{"compound": "Ca4NAsTe", "space_group": "Cmcm", "method": "r2SCAN+rVV10", "cell volume per atom [Å^3/atom]": 24}
{"compound": "rhombohedral V₂C", "space_group": "R3̄m, no. 166", "method": "DFT-HSE06", "softest optical mode frequency at q = 0 (negative if unstable) [cm⁻¹]": 230.8}